Computed values

## MgHf$_2$O$_5$(0 0 1) surface [Cmcm], 10.4 Å slab
HSE06@PBE results
ionization potential (IP): 6.7 eV

## barite-type KBF$_4$(1 0 0) surface, 8.6 Å slab
r2SCAN+rVV10 results
ionization potential (IP): 8.6 eV

## InCu$_3$O$_2$(1 1 0) surface [Cmce], 9.2 Å slab
HSEsol results
ionization potential (IP): 5.0 eV

## KCrO$_2$(11-20) surface [P6$_3$/mmc], 6.1 Å slab
r2SCAN+rVV10 results
remark: not the ground state
ionization potential (IP): 1.8 eV